The band of the antisymmetric N-H stretch of weakly hydrogen-bonded NH2 bonded to Si (4 modes per cell) at the reacting site before the step N-MoF5* + NH3 → N-MoF4(NH2)* + HF (earlier: MoF6 binds at N-H and loses F as HF; one surface proton had also moved) on β-Si₃N₄(0001) surface terminated with 6.0 NH₂ and 6.0 NH per nm² (1.5 nm² cell) was studied in r2SCAN+rVV10 (remark: such values missed their lab check in r2SCAN+rVV10), where its lowest harmonic frequency in the band equals 3587 cm^-1 and its max. harmonic freq. in the band equals 3631 cm^-1.